Computed values

At the LAK on r²SCAN geometries level, an O atom (bonded to 1 Ga and 2 Zn; 2.39 Å from the defect) at an O vacancy (charge 0; the missing O was bonded to 2 Ga and 2 Zn; nearest metals Ga at 1.4 Å, Zn at 1.6 Å, Zn at 2.3 Å, Ga at 2.4 Å and Zn at 3.5 Å) in amorphous-phase InGaZnO4 (remark: such values missed their lab check; a learned potential made the glass; the sign means little, as η is near 1) shows a quadrupole coupling C_Q of ¹⁷O of 3.85 MHz.

According to r²SCAN, an O atom (bonded to 3 In; 3.96 Å from the defect) at interstitial H (charge -1; as a hydroxyl; nearest metals In at 2.3 Å, In at 2.6 Å, In at 2.7 Å, In at 2.8 Å and In at 3.0 Å) in amorphous-phase In2O3 (remark: such values missed their lab check; a learned potential made the glass; it may ionize in a larger cell; metals trap two of the electrons, and in HSE06 such forms are almost never as stable as charge +1; includes a lasting rearrangement of the glass) has a quadrupole coupling C_Q of ¹⁷O of -3.22 MHz and a field-gradient asymmetry η of 0.73.